- AsS2SeTl3 [Cm]: PET-OMat-S (machine-learned potential) (remark: doubtful: it includes the strain energy of another functional's geometry) formation energy -0.31 eV per atom
- CoMo2Ni [P4/mmm], on the lattice of Mo2RhCo: PBEsol net magnetic moment 0.13 μB per atom
- bismuth sulfide [P31c], +0.8% biaxial strain in the (0001) plane: MN12-SX calculated smallest direct gap 1.883 eV [measured: Bi2S3 (Pnma): smallest direct gap 1.7 eV (electrodeposited film)]
- Cu2ZnSiS4 [Pmn21], +0.75% uniaxial strain along [001]: HSE06 onset of strong absorption (10 per μm) 4.183 eV, reflectance at 589 nm 18.07 %, refractive index at 589 nm 2.479, extinction coefficient at 589 nm 0.000, refractive index at 193 nm 2.659, extinction coefficient at 193 nm 1.314